{"formula": "Cu-Tl-Al compound CuTlAl", "sg": "Fmmm", "xc": "DFT (LDA)", "density of states within about 0.2 eV of the Fermi energy [states/eV per atom]": 0.344}
{"formula": "tantalum niobium carbide (TaNb₂C₃)", "sg": "Cm", "case": "lattice fixed to that of TaNb₂N₃", "xc": "DFT-r2SCAN", "density of states within about 0.2 eV of the Fermi energy [states/eV per atom]": 0.705}
{"formula": "tungsten rhenium sulfide (WReS₄)", "sg": "P6̄m2", "case": "at 4.5 GPa", "xc": "optB88-vdW", "density of states within about 0.2 eV of the Fermi energy [states/eV per atom]": 0.542, "largest local spin magnetic moment μ_spin [μB]": 0.000}
{"formula": "Fe-Co compound Fe₇Co", "sg": "Pmmm", "xc": "DFT-PBE", "remark": "doubtful", "density of states within about 0.2 eV of the Fermi energy [states/eV per atom]": 1.227, "degree of spin polarisation around E_F [%]": -0.59, "largest local spin magnetic moment μ_spin [μB]": 1.864}
{"formula": "Mn-Fe-Pt-Co compound MnFePtCo₅", "sg": "Pmmm", "case": "uniaxial strain ∥ [010]: +1%", "xc": "SCAN", "density of states within about 0.2 eV of the Fermi energy [states/eV per atom]": 0.564, "degree of spin polarisation around E_F [%]": -46.07, "largest local spin magnetic moment μ_spin [μB]": 3.636}
{"formula": "chromium niobium sulfide (CrNbS₄)", "case": "sheet", "xc": "DFT (LDA)", "density of states within about 0.2 eV of the Fermi energy [states/eV per atom]": 0.669, "degree of spin polarisation around E_F [%]": -14.19, "largest local spin magnetic moment μ_spin [μB]": 0.285}
{"formula": "NbMoS₃Se", "sg": "P3m1", "xc": "DFT (LDA)", "density of states within about 0.2 eV of the Fermi energy [states/eV per atom]": 0.467}
{"formula": "SiSeI₂", "sg": "C2/m", "xc": "DFT-PBE", "density of states within about 0.2 eV of the Fermi energy [states/eV per atom]": 0.429}
{"formula": "Ag2AlBC2", "sg": "P-6m2", "case": "at 2 GPa", "xc": "DFT-PBEsol", "density of states within about 0.2 eV of the Fermi energy [states/eV per atom]": 0.222}
{"formula": "Rh-Pt compound RhPt", "sg": "R3̄m", "case": "+3.38% [0001]/[112̄0] shear strain", "xc": "WC", "density of states within about 0.2 eV of the Fermi energy [states/eV per atom]": 1.679, "mean Fermi velocity ⟨v_F⟩ [10⁵ m/s]": 4.329}
{"formula": "tantalum tungsten nitride (TaW₂N₃)", "sg": "R32", "case": "biaxially strained by +1% in the (0001) plane", "xc": "DFT-PBE", "density of states within about 0.2 eV of the Fermi energy [states/eV per atom]": 0.479, "strain energy [meV atom⁻¹]": 4.354, "mean in-plane normal stress in the tension-positive convention [GPa]": 6.426}
{"formula": "MnP-type FeP", "sg": "Pnma", "case": "-2% biaxial strain in the (010) plane", "xc": "DFT-PBEsol", "remark": "doubtful", "density of states within about 0.2 eV of the Fermi energy [states/eV per atom]": 0.395}